First-principles data

Nb2W3 (space group Fmmm), neutral W vacancy (8-fold site), 35-atom cell; r2SCAN; density of states within about 0.4 eV of the Fermi energy 0.615 states/eV per atom
orthorhombic PtSi (space group Pnma), neutral Si vacancy, 32-atom cell; r2SCAN; density of states within about 0.4 eV of the Fermi energy 0.218 states/eV per atom
AgCuSn (space group I4/mmm); SCAN; density of states within about 0.4 eV of the Fermi energy 0.317 states/eV per atom
hexagonal W3ZrS8 (space group P-6m2); PBE+D3(BJ); density of states within about 0.4 eV of the Fermi energy 0.126 states/eV per atom
orthorhombic TiSi (titanium monosilicide) (space group Cmmm); revPBE; density of states within about 0.4 eV of the Fermi energy 0.606 states/eV per atom
NbSi3C4 (space group P3m1), N substituting for C (site 2 of 4), 1 in 16; r2SCAN; density of states within about 0.4 eV of the Fermi energy 0.204 states/eV per atom
orthorhombic KLaTa2O6 (space group Cmmm), F at the O position (site 1 of 3), 1 in every 18 substituted; PBEsol; density of states within about 0.4 eV of the Fermi energy 0.295 states/eV per atom
rhombohedral Sn4As3 (space group R-3m), neutral Sn vacancy (6-fold site), supercell of 28 atoms; LAK; density of states within about 0.4 eV of the Fermi energy 0.311 states/eV per atom